Calculated properties

1. Be-doped, O-deficient tetragonal Hf₀.₅Zr₀.₅O₂ (P42/nmc) with Be on 3.12% of cation sites and compensating vacancies on 1.56% of O sites, film constrained in plane to the (111) net of the polar phase, biaxially strained by -2%, own lowest-energy orientation, alloy modeled by one Zr₁₆Hf₁₅BeO₆₃ SQS: LDA (remark: not checked against measurements; the tetragonal cell is distorted, and is tetragonal only on average) direction-averaged optical permittivity 5.25